Simulation summary

| Compound | Case | Method | Remark | Mean overall electron spin resonance rms line width due to In, Ga and H hyperfine structure across 17 sites [mT] | Second-moment width √M2 of the whole EPR spectrum from In, Ga and H hyperfine couplings (lowest of 17 sites) [mT] | Standard deviation σ of the entire electron paramagnetic resonance spectrum due to indium, gallium and hydrogen hyperfine splittings, largest of 17 sites [mT] | 1σ spread of ΔB_rms for the full ESR pattern from In, Ga and H hyperfine splittings (17 sites) [mT] |
|---|---|---|---|---|---|---|---|
| amorphous form of InGaZnO4 | interstitial H (charge 0; with a neutral H atom or a hole on O) | DFT-r2SCAN | not checked against measurements; a learned potential made the glass; such forms are almost never the stable ones; some sites aren't minima in HSE06; most sites ionize in HSE06 | 18.7 | 8.5 | 25.8 | 3.9 |